Hf3ZrSn2S4Se8 (space group Cm) | HSE06+D3(BJ) | computed band gap 1.1 eV
MgSc2Zn (space group P4mm), (110) surface, 11.1 Å film | r2SCAN-L | work function 3.3 eV